First-principles data

Compound; Case; Theory; Remark; non-dissociative adsorption energy (negative if bound) [eV]
amorphous HfO2 with 6.7 OH per nm²; "tetrakis(dimethylamido)hafnium adsorbed on a full inhibitor layer of methanethiol (bound by MeSH + OH* → CH3S* + H2O; 3.3 per nm²), less one molecule per cell,, 1.19 nm² cell"; rev-vdW-DF2//r2SCAN+rVV10; "not checked against measurements; one patch of a glass that a learned potential made"; -1.10